DFT results

We ran LAK on Rb2Ag2ZrSe4 [C222] and found that its calculated band gap is 2.24 eV. We ran MACE-MPA-0 (machine-learned potential) on Pb3Si3C8 [R3m] (remark: doubtful: it relaxed to a cell whose proportions differ from the given one's by over 8%) and found that its volume is 13.0 Å³ per atom. When Pb3SeTe2 [I4/mmm] is calculated with DFT (PBEsol), the lattice constant a is 4.486 Å, the lattice constant c is 18.98 Å, the density is 8.313 g/cm³ and the mean distance to the nearest neighbour is 3.108 Å. When titanium dichloride [Fmm2] (-0.5% biaxial strain in the (010) plane) is calculated with r²SCAN+rVV10 (remark: doubtful), the hole mass (harmonic mean over directions) is 0.891 m_e. When CaPbSn2O6 [P4/mmm] is calculated with DFT (LDA) (remark: doubtful: it includes the strain energy of another functional's geometry), the energy of formation is -2.00 eV per atom. When Al4Pt2Mo2Ta [C222] (at 4 GPa) is calculated with hybrid DFT (HSE06), the volume is 15.1 Å³ per atom. We ran r²SCAN+D3(BJ) on RuSe2 [P-3m1] and found that its density of states within about 0.2 eV of the Fermi level is 1.206 states/eV per atom, its mean Fermi velocity is 2.894 10⁵ m/s, its shear modulus (Hill average) is 19.17 GPa, its Young's modulus (Hill average) is 52.33 GPa, its energy relative to the pyrite structure is 345.9 meV/atom and its Poisson's ratio (Hill average) is 0.365. When FePt2Ag [P4/mmm] is calculated with N12, the density of states within about 0.2 eV of the Fermi level is 0.669 states/eV per atom, the mean Fermi velocity is 4.985 10⁵ m/s, the spin polarisation near the Fermi level is -35.94 %, the largest spin moment on one atom is 2.792 μB, the magnetocrystalline anisotropy (positive for an easy axis) is 0.765 meV/atom and the magnetocrystalline anisotropy per volume (positive for an easy axis) is 8.345 MJ/m³. When copper(II) tantalate [P-421m] is calculated with DFT (r2SCAN), the density is 8.391 g/cm³, the mean distance to the nearest neighbour is 1.919 Å, the lattice constant a is 4.688 Å and the lattice constant c is 9.389 Å. When Ir4Co4RhAl3 [P2/m] is calculated with hybrid DFT (HSE06), the density of states within about 0.4 eV of the Fermi level is 0.327 states/eV per atom, the spin polarisation near the Fermi level is -26.50 % and the largest spin moment on one atom is 2.371 μB. We ran hybrid DFT (HSE06) on NaIn2LaP2 [P-3m1] (remark: doubtful: it includes the strain energy of another functional's geometry) and found that its energy of formation is -0.33 eV per atom. We ran DFT (r2SCAN) on MnFe5Ni2 [P42/mmc] and found that its energy of formation is 0.02 eV per atom.